PBEsol on HSE06 geometries predicts that the V$_{O}$–F$_{O}$ complex in α-quartz silicon(IV) oxide (P3$_{2}$21, #154) (charge 0, spin 1/2, about C1 symmetry, nucleus: F with 1 Si at 1.59 Å, part of the defect, 2.83 Å from the atom with the most spin) (remark: in a test radical the isotropic part was over 25% off the all-electron value) has an isotropic ¹⁹F hyperfine coupling a of 30.2 MHz and an axial ¹⁹F hyperfine coupling b (A∥ = a + 2b) of 6.80 MHz.
DD-PBE0 on HSE06 geometries gives the F$_{i}$–Si$_{Ga}$ complex in indium gallium zinc oxide (InGaZnO$_{4}$) (P2/m, #10) (Ga and Zn ordered in rows, charge +1, spin 1/2, about C1 symmetry, nucleus: F with 1 Ga at 1.84 Å and 1 Zn at 1.95 Å, part of the defect, 2.29 Å from the atom with the most spin) (remark: a lower, rearranged state exists) an isotropic ¹⁹F hyperfine coupling a of 115 MHz, an axial ¹⁹F hyperfine coupling b (A∥ = a + 2b) of 69.1 MHz and a net spin on the atom (in its Voronoi cell) of 0.032 electrons.